We ran r²SCAN+rVV10 on BiO₂ [C2/c] and found that its formation energy from the elements is -1.18 eV atom⁻¹.